First-principles data

Pb2NiN2 (space group Fmmm); r²SCAN+rVV10; DOS within ~0.4 eV of E_F: 0.334 states/eV per atom; highest spin magnetic moment among all atomic sites: 1.072 μB
InBa3O (space group Pm-3m); SCAN; DOS within ~0.4 eV of E_F: 0.754 states/eV per atom
iridium oxide (IrO2) (space group P42/mnm); PBEsol; DOS within ~0.4 eV of E_F: 0.462 states/eV per atom
Al9WMo2 (space group Fmmm); PBEsol; DOS within ~0.4 eV of E_F: 0.442 states/eV per atom
Ga2Y (space group P63/mmc), same cell size and shape as CaGa2; r2SCAN; DOS within ~0.4 eV of E_F: 0.414 states/eV per atom; frequency of the highest optical mode at Γ in the computed cell: 214.5 cm⁻¹
WMoNb4C2N4 (space group Cm); WC; DOS within ~0.4 eV of E_F: 0.209 states/eV per atom
Ta2NbRu6Pt3 (space group C2/m), at 2 GPa; r²SCAN+rVV10+SOC; DOS within ~0.4 eV of E_F: 0.675 states/eV per atom
CrMo2Rh6Pt3 (space group C2/m); PBEsol; DOS within ~0.4 eV of E_F: 1.000 states/eV per atom; spin polarisation in the vicinity of the Fermi level: 22.60 %; G_VRH: 156.2 GPa; Hill-averaged Young's modulus: 396.3 GPa; frequency of the highest optical mode at Γ in the computed cell: 237.0 cm⁻¹; highest spin magnetic moment among all atomic sites: 2.724 μB
HfZrB4 (space group Pmmm), 1 + 1 superlattice; MS2; DOS within ~0.4 eV of E_F: 0.098 states/eV per atom
Zn3RbCs2H9 (space group R-3m); LDA; DOS within ~0.4 eV of E_F: 0.071 states/eV per atom
Pt9Ti2Hf (space group P-3m1); r2SCAN; DOS within ~0.4 eV of E_F: 0.540 states/eV per atom; frequency of the highest optical mode at Γ in the computed cell: 219.6 cm⁻¹; enthalpy of mixing ΔH_mix from the Pm-3m end members TiPt3 and HfPt3: 7.897 meV/atom
Hf3Zr3As3P2N (space group Cm); N12; DOS within ~0.4 eV of E_F: 0.173 states/eV per atom; enthalpy of mixing ΔH_mix from the R3m end members HfZrAsP and HfZrAsN: 37.09 meV/atom
ZnV5 (space group Cmmm); LDA; DOS within ~0.4 eV of E_F: 1.134 states/eV per atom
PtRu (space group Pmma), same cell size and shape as FePt; r2SCAN; DOS within ~0.4 eV of E_F: 1.357 states/eV per atom; frequency of the highest optical mode at Γ in the computed cell: 240.4 cm⁻¹
CaNiRuGe2 (space group I-4m2); HSEsol; DOS within ~0.4 eV of E_F: 0.263 states/eV per atom
Nb3TaB3C (space group Cm); N12; DOS within ~0.4 eV of E_F: 0.338 states/eV per atom
ZrTiTa2Si2 (space group P4mm); optB88-vdW; DOS within ~0.4 eV of E_F: 0.519 states/eV per atom
arsenic (As) (space group C2/m); r²SCAN+D4; DOS within ~0.4 eV of E_F: 0.105 states/eV per atom
Sn7Ge (space group Cm); HSE06; DOS within ~0.4 eV of E_F: 0.051 states/eV per atom
SnRh (space group P213); HSE06; DOS within ~0.4 eV of E_F: 0.252 states/eV per atom
NiSc3 (space group Immm); BEEF-vdW; DOS within ~0.4 eV of E_F: 1.125 states/eV per atom
ScY7O4 (space group C2); r2SCAN; DOS within ~0.4 eV of E_F: 0.590 states/eV per atom; frequency of the highest optical mode at Γ in the computed cell: 420.4 cm⁻¹; enthalpy of mixing ΔH_mix from the I41/amd end members Sc2O and Y2O: 14.34 meV/atom
Pb3Si5Ge8 (space group R3m), same cell size and shape as Sn3Si5Ge8; LDA; DOS within ~0.4 eV of E_F: 0.142 states/eV per atom
Sr3Cu2O5 (space group Immm); r²SCAN-L; DOS within ~0.4 eV of E_F: 0.199 states/eV per atom